Computed values

## W3RhB3 (space group Cmcm), S substituting for B (next to 2 B), 1 in 18
r2SCAN-L results
DOS within ~0.4 eV of EF: 0.396 states/eV per atom

## SrZnBiH (space group P3m1, trigonal)
r2SCAN+D4 results
calculated band-gap energy: 0.87 eV